Simulation summary

crystal  system  theory  remark  result
amorphous SiO_x (x = 1.5) in a supercell of composition Si₄₄O₆₆  reaction Si-O + NH3 → Si-NH2 + H-O of one molecule with one Si-O bond, single typical bond, r = 1.62 Å, nearest neighbors 3 O + 1 Si for the attacked Si and 2 Si for the leaving O, θ(Si–O–Si) = 150°  transition-state theory on r²SCAN+rVV10  not checked against measurements; the glass is a bond-switching model; may be several orders of magnitude too high; no tunnelling or back reaction  log10 of the rate constant in s⁻¹ from the pre-reaction complex at 25 °C -29.2; log10 per-bond rate (s⁻¹, equilibrated with 1 bar of gas, 25 °C) -29.2
inward transport of atomic carbon at the Al₃Ta (110) facet terminated by aluminum  C areal density 1.4 nm⁻², from the energetically preferred site in the top 2.15 Å to that 2.15–5 Å below the surface  r²SCAN+rVV10 + harmonic transition-state theory on rescaled rev-vdW-DF2 geometries and vibrations  not checked against measurements; a whole plane shifted sideways, so it may depend on the slab's size; a lower route may have been missed  rate constant at 200 °C expressed as log₁₀(k/s⁻¹) -15.2; rate constant at 300 °C expressed as log₁₀(k/s⁻¹) -10.2; rate constant at 400 °C expressed as log₁₀(k/s⁻¹) -6.8
outward migration of nitrogen at the Rh(211) stepped surface  4 N adatoms per cell (5.6 nm⁻²), the most weakly bound one resurfacing from its preferred site at most 2.15 Å deep to its preferred surface site while the rest remain adsorbed  BEEF-vdW + harmonic transition-state theory on rescaled rev-vdW-DF2 geometries and vibrations  not checked against measurements  rate constant at 200 °C expressed as log₁₀(k/s⁻¹) 10.5; rate constant at 300 °C expressed as log₁₀(k/s⁻¹) 11.0; rate constant at 400 °C expressed as log₁₀(k/s⁻¹) 11.3
outward H diffusion at Cu(100)  at 10.2 H nm⁻² (6 in the cell), for the most weakly bound atom with the others left on the surface: lowest-energy site down to 2.15 Å → lowest-energy surface site, tunneling ignored  BEEF-vdW + harmonic transition-state theory on rescaled rev-vdW-DF2 geometries and vibrations  not checked against measurements; a host atom moved far off its site; metastable, as a structure with another adatom moved lies lower; rough, as the saddle is mainly a motion of other atoms; the saddle leads to a state with another adatom moved; almost no barrier, so only a formal rate  rate constant at 200 °C expressed as log₁₀(k/s⁻¹) 13.0; rate constant at 300 °C expressed as log₁₀(k/s⁻¹) 13.1; rate constant at 400 °C expressed as log₁₀(k/s⁻¹) 13.1
amorphous TiSi₂O₆ network  reaction Ti-O + NH3 → Ti-NH2 + H-O of one molecule with one Ti-O bond, one bond chosen as representative, 1.79 Å long, coordination 5 O at the attacked Ti and 2 Ti at the leaving O, angle at that O 120°  transition-state theory on r²SCAN+rVV10  not checked against measurements; a learned potential made the glass; other bonds change too; the search is unsure in glasses with a metal; the attacked bond doesn't fully break; a higher saddle may lie on the way; no tunnelling or back reaction  log10 of the rate constant in s⁻¹ from the pre-reaction complex at 400 °C 1.2; log10 per-bond rate (s⁻¹, equilibrated with 1 bar of gas, 400 °C) -2.8; log10 of the rate constant in s⁻¹ from the pre-reaction complex at 900 °C 6.4; log10 per-bond rate (s⁻¹, equilibrated with 1 bar of gas, 900 °C) 0.7
inward transport of fluorine atoms at the (111)-oriented palladium surface  the most weakly bound atom of an adsorbed layer of 5.0 F atoms/nm² (3 per cell), with the others left on the surface, from its most stable site on the surface to that 2.15 to 4.3 Å deep  rev-vdW-DF2 + harmonic transition-state theory  not checked against measurements; the saddle leads to a state with a displaced host atom  rate constant at 200 °C expressed as log₁₀(k/s⁻¹) -22.0; rate constant at 300 °C expressed as log₁₀(k/s⁻¹) -16.0; rate constant at 400 °C expressed as log₁₀(k/s⁻¹) -11.7
outward P diffusion at Pt(111)  P_sub → P_ads at 2.1 atoms nm⁻², minimum-energy sites, subsurface site taken within the first 2.15 Å  rev-vdW-DF2 + harmonic transition-state theory  not checked against measurements; the highest saddle may be that of a move along the surface  rate constant at 200 °C expressed as log₁₀(k/s⁻¹) 8.5; rate constant at 300 °C expressed as log₁₀(k/s⁻¹) 9.3; rate constant at 400 °C expressed as log₁₀(k/s⁻¹) 9.8
CH₂-bridged OSG (SiCOH) with CH₂ at 25% of the bridging sites (modeled as Si₃₂C₁₆O₄₈H₃₂)  reaction Si-O + H2S → Si-SH + H-O of one molecule with one Si-O bond, one bond chosen as representative, 1.63 Å long, coordination 4 O at the attacked Si and 2 Si at the leaving O, angle at that O 144°  transition-state theory on r²SCAN+rVV10  not checked against measurements; the glass is a bond-switching model; may be several orders of magnitude too high; no tunnelling or back reaction  log10 of the rate constant in s⁻¹ from the pre-reaction complex at 25 °C -35.8; log10 per-bond rate (s⁻¹, equilibrated with 1 bar of gas, 25 °C) -35.8
outward O diffusion at the Si/Ti-terminated (131) facet of C54-TiSi₂  axes a < b < c, the most weakly bound atom of an adsorbed layer of 5.4 O atoms/nm² (4 per cell), with the others left on the surface, from its most stable site 2.15 to 4.3 Å deep to that up to 2.15 Å deep  BEEF-vdW + harmonic transition-state theory on rescaled rev-vdW-DF2 geometries and vibrations  not checked against measurements  rate constant at 200 °C expressed as log₁₀(k/s⁻¹) 12.3; rate constant at 300 °C expressed as log₁₀(k/s⁻¹) 12.4; rate constant at 400 °C expressed as log₁₀(k/s⁻¹) 12.5
compacted SiO₂ glass  reaction Si-O + H2 → Si-H + H-O of one molecule with one Si-O bond, for cleavage of one 1.65 Å bond selected for a low transition-state energy, where the attacked Si has 4 O neighbors and the departing O has 2 Si neighbors, with an Si–O–Si angle of 123°  transition-state theory on r²SCAN+rVV10  not checked against measurements; the glass is a bond-switching model; may be several orders of magnitude too high; no tunnelling or back reaction  log10 of the rate constant in s⁻¹ from the pre-reaction complex at 25 °C -17.0; log10 per-bond rate (s⁻¹, equilibrated with 1 bar of gas, 25 °C) -23.2
B out-diffusion at the Al/Rh-terminated RhAl(110) surface  1.3 B/nm², most stable site at 2.15–4.3 Å depth → most stable site at depth ≤ 2.15 Å  rev-vdW-DF2 + harmonic transition-state theory  not checked against measurements  rate constant at 200 °C expressed as log₁₀(k/s⁻¹) 7.4; rate constant at 300 °C expressed as log₁₀(k/s⁻¹) 8.4; rate constant at 400 °C expressed as log₁₀(k/s⁻¹) 9.1
amorphous Zn₂SiO₄ network  reaction Si-O + NH3 → Si-NH2 + H-O of one molecule with one Si-O bond, one reaction site chosen for a low transition state: 1.63 Å bond, attacked Si 4-fold coordinated by O, leaving O linked to 1 Si and 2 Zn, making angles of 112° and 141° with the bond  transition-state theory on r²SCAN+rVV10  not checked against measurements; a learned potential made the glass; other bonds change too; may be several orders of magnitude too high; the search is unsure in glasses with a metal; includes the molecule's move from another atom, where it may react more easily; rough, as the saddle's unstable mode wasn't resolved; the attacked bond doesn't fully break; no tunnelling or back reaction  log10 of the rate constant in s⁻¹ from the pre-reaction complex at 25 °C -10.3